{"compound": "GaTe", "system": "two-dimensional structure, -1% biaxial strain in its plane", "method": "PBEsol", "orientationally averaged effective hole mass (harmonic average) [m_0]": 0.180, "strain energy [meV atom⁻¹]": 1.987, "avg. in-plane σ2D (tension > 0) [N/m]": -0.801}
{"compound": "La₂Ni₄Zn₃Ge₃", "space_group": "P6/mmm", "system": "+1.2% biaxial strain in the (0001) plane", "method": "PBEsol", "density of states N(E) averaged over approximately EF ± 0.4 eV [states/eV per atom]": 0.562, "strain energy [meV atom⁻¹]": 2.194, "average in-plane stress (σxx + σyy)/2 (tensile > 0) [GPa]": 1.760}
{"compound": "Ga₅InN₆", "space_group": "Cm", "method": "PBE", "calculated band gap Eg [eV]": 1.30}
{"compound": "HfZr₂TiO₈", "space_group": "Pm", "system": "+2.4% biaxial strain in the (001) plane", "method": "PBEsol", "V/N [Å³ per atom]": 11.4}
{"compound": "MnFePtNi", "space_group": "Pmmm", "system": "+1% biaxial strain in the (100) plane", "method": "PBEsol", "remark": "not the ground state", "maximum distance from Fe to its first-shell neighbors [Å]": 2.607, "out-of-plane strain ε⊥ for the (100) orientation [%]": -1.116}
{"compound": "Cd₂SSe", "space_group": "P3m1", "method": "PBEsol", "calculated band gap Eg [eV]": 0.63}
{"compound": "TiO₂", "space_group": "P3₂21", "system": "+0.8% biaxial strain in the (0001) plane", "method": "PBE", "out-of-plane strain ε⊥ for the (0001) orientation [%]": -1.052}
{"compound": "Cd₃HgZn₂Te₆", "space_group": "P3m1", "method": "PET-MAD-S 1.6 (machine-learned potential)", "formation energy [eV per atom]": -0.50}